First-principles data

With transition-state theory on HSE06-D3(BJ)//r2SCAN+rVV10 (no better than guessing on published processes), we obtain for the initial uptake of bis(cyclopentadienyl)nickel with no inhibitor on Si(100)-(2×1):H with one H per dimer atom versus amorphous SiO2 with 4.1 OH nm⁻² (P_prec = 10 Pa) (remark: r2SCAN+rVV10 missed its lab check on sticking probabilities; first steps on ideal surfaces, not a film's selectivity; one patch of a glass that a learned potential made; the slab has a lower form; this approach missed its lab check on selectivity) a log10 of the uptake rate on H-terminated Si over that on SiO2 (150 °C) of -7.9, a log10 of the uptake rate on H-terminated Si over that on SiO2 (250 °C) of -6.5 and a log10 of the uptake rate on H-terminated Si over that on SiO2 (350 °C) of -5.6.